Computed values

silicon-I, iron–gold defect pair (Feᵢ–Au_Si), charge -1, spin 2, about Cs symmetry, nucleus: Si with 4 Si at 2.33 to 2.36 Å, 4.74 Å from the atom with the most spin, mean of 2 alike / HSE06 hybrid DFT (remark: the ground state is unsure) / net spin on the atom (in its Voronoi cell): 0.041 electrons / net s spin on the atom (in its PAW sphere): 0.005 electrons / net p spin on the atom (in its PAW sphere): 0.017 electrons / net d spin on the atom (in its PAW sphere): 0.001 electrons
monoclinic hafnium oxide, nitrogen–niobium defect pair (Nᵢ–Nb_Hf), charge -1, spin 1/2, about C1 symmetry, nucleus: Hf with 7 O at 2.02 to 2.28 Å, 3.28 Å from the atom with the most spin / HSE06 hybrid DFT (remark: this charge is never the stable one) / net spin on the atom (in its Voronoi cell): 0.000 electrons
4H-silicon carbide (P6₃mc, No. 186), silicon-site vanadium next to carbon-site sulfur, 4H polytype, charge 0, spin 3/2, on the quasi-cubic site of C and the quasi-cubic site of Si, about Cs symmetry, nucleus: V with 4 C at 2.02 to 2.49 Å and 1 S at 2.30 Å, part of the defect and with the most spin / PBEsol on HSE06 geometries / net spin on the atom (in its Voronoi cell): 1.883 electrons
ordered Hf₀.₅Zr₀.₅O₂ (Pc, No. 7), carbon–aluminum defect pair (C_O–Al_Zr), polar orthorhombic phase, Hf and Zr in alternate (001) planes, charge 0, spin 1/2, on the O site with 1 Hf and 2 Zr at a mean 2.11 Å, about C1 symmetry, nucleus: Hf with 7 O at 2.03 to 2.84 Å and 1 C at 2.31 Å, 2.31 Å from the atom with the most spin / DD-PBE0 on HSE06 geometries / net spin on the atom (in its Voronoi cell): 0.000 electrons
tetragonal SrTiO3 (I4/mcm), vanadium (V, which isn't a vacancy) on Ti's site, charge -1, spin 1, about C1 symmetry, nucleus: V with 6 O at 1.96 to 2.03 Å, part of the defect and with the most spin / r2SCAN on HSE06 geometries (remark: some of the distortion may be the host's own) / net spin on the atom (in its Voronoi cell): 1.585 electrons
α-quartz silica, tin–aluminum defect pair (Sn_Si–Al_Si), charge 0, spin 1/2, about C1 symmetry, nucleus: Sn with 4 O at 1.89 to 1.98 Å, part of the defect, 1.98 Å from the atom with the most spin / r2SCAN on HSE06 geometries (remark: HSE06, which gave the structure, may spread the hole too far) / net spin on the atom (in its Voronoi cell): -0.007 electrons
hafnium silicate (I4₁/amd, No. 141), titanium–nitrogen defect pair (Ti_Hf–N_O), charge 0, spin 1/2, about Cs symmetry, nucleus: Si with 3 O at 1.62 to 1.63 Å and 1 N at 1.73 Å, 1.73 Å from the atom with the most spin / PBEsol on HSE06 geometries / net spin on the atom (in its Voronoi cell): 0.014 electrons
sinoite (disilicon dinitride oxide), boron–aluminum defect pair (B_Si–Al_Si), charge 0, spin 1, about C1 symmetry, nucleus: Si with 1 O at 1.60 Å and 3 N at 1.70 to 1.81 Å, 4.29 Å from the atom with the most spin / DD-PBE0 on HSE06 geometries / net spin on the atom (in its Voronoi cell): -0.002 electrons
ZB gallium arsenide, vacancy–selenium defect pair (V_Ga–Se_As), charge -1, spin 1/2, about Cs symmetry, nucleus: Se with 3 Ga at 2.48 Å, part of the defect, 3.8 Å from the atom with the most spin / r2SCAN on HSE06 geometries (remark: probably depends on the cell's size) / net spin on the atom (in its Voronoi cell): 0.006 electrons
rutile titanium dioxide (P4₂/mnm, No. 136), titanium-site ruthenium (Ru_Ti), charge -1, spin 1/2, about D2h symmetry, nucleus: Ru with 6 O at 2.00 to 2.05 Å, part of the defect and with the most spin / HSE06 hybrid DFT / net spin on the atom (in its Voronoi cell): 0.830 electrons / net s spin on the atom (in its PAW sphere): 0.004 electrons / net p spin on the atom (in its PAW sphere): 0.003 electrons / net d spin on the atom (in its PAW sphere): 0.798 electrons
beta-silicon nitride (P6₃/m, No. 176), silicon-site vanadium, charge 0, spin 1/2, about Cs symmetry, nucleus: Si with 4 N at 1.71 to 1.74 Å, 2.96 Å from the atom with the most spin, mean of 2 alike / DD-PBE0 on HSE06 geometries / net spin on the atom (in its Voronoi cell): 0.005 electrons
hexagonal gallium nitride, phosphorus–lithium defect pair (P_N–Li_Ga), charge -1, spin 1/2, about C3v symmetry, nucleus: P with 3 Ga at 2.24 Å and 1 Li at 2.37 Å, part of the defect and with the most spin / PBEsol on HSE06 geometries / net spin on the atom (in its Voronoi cell): 0.417 electrons
monoclinic zirconia (P2₁/c, No. 14), oxygen–hafnium defect pair (Oᵢ–Hf_Zr), charge +1, spin 1/2, about C1 symmetry, nucleus: Hf with 8 O at 2.04 to 2.81 Å, part of the defect, 2.81 Å from the atom with the most spin / PBEsol on HSE06 geometries (remark: this charge is never the stable one) / net spin on the atom (in its Voronoi cell): 0.002 electrons
cubic diamond (carbon), tin–nitrogen defect pair (Sn_C–N_C), charge 0, spin 1/2, about Cs symmetry, nucleus: Sn with 1 N at 1.85 Å and 3 C at 1.88 to 1.92 Å, part of the defect, 2.61 Å from the atom with the most spin / PBEsol on HSE06 geometries / net spin on the atom (in its Voronoi cell): 0.008 electrons
3C-gallium phosphide, vacancy–magnesium defect pair (V_P–Mg_Ga), charge +1, spin 1/2, about C3v symmetry, nucleus: Ga with 4 P at 2.36 to 2.39 Å, 3.66 Å from the atom with the most spin, mean of 6 alike / r2SCAN on HSE06 geometries (remark: this charge is never the stable one) / net spin on the atom (in its Voronoi cell): 0.007 electrons
hexagonal La2O3 (P-3m1), F on O's site next to a vacancy of La, charge -3, spin 1/2, on the O site with 4 La at a mean 2.39 Å, about Cs symmetry, nucleus: La with 7 O at 2.37 to 2.80 Å, 3.86 Å from the atom with the most spin / r2SCAN on HSE06 geometries / net spin on the atom (in its Voronoi cell): 0.077 electrons
alpha-quartz germanium dioxide (P3₁21, No. 152), germanium-site hafnium (Hf_Ge), charge +1, spin 1/2, about C1 symmetry, nucleus: Hf with 4 O at 1.90 to 2.11 Å, part of the defect, 2.11 Å from the atom with the most spin / PBEsol on HSE06 geometries / net spin on the atom (in its Voronoi cell): -0.016 electrons
zincblende indium phosphide (F4̄3m, No. 216), carbon–carbon defect pair (C_P–C_P), charge +1, spin 1/2, about Cs symmetry, nucleus: P with 4 In at 2.54 to 2.61 Å, 4.88 Å from the atom with the most spin, mean of 2 alike / PBEsol on HSE06 geometries (remark: this charge is never the stable one) / net spin on the atom (in its Voronoi cell): 0.031 electrons
rutile SnO2 (P42/mnm), In on Sn's site, charge +1, spin 1, about C2v symmetry, nucleus: Sn with 6 O at 2.05 to 2.08 Å, 4.79 Å from the atom with the most spin, mean of 4 alike / PBEsol on HSE06 geometries (remark: not a gapped ground state in this method) / net spin on the atom (in its Voronoi cell): -0.001 electrons
theta-alumina, nitrogen–fluorine defect pair (N_O–F_O), charge +1, spin 1/2, on the O site with 3 Al at a mean 1.83 Å and the O site with 3 Al at a mean 1.79 Å, about C1 symmetry, nucleus: F with 2 Al at 1.80 to 2.09 Å, part of the defect, 2.79 Å from the atom with the most spin / PBEsol on HSE06 geometries / net spin on the atom (in its Voronoi cell): 0.004 electrons